First-principles data

compound, case, functional, calculated E_gap [eV]
CdSn2O3, "nanosheet, with the lattice vectors of MgSn2O3", HSE, 2.08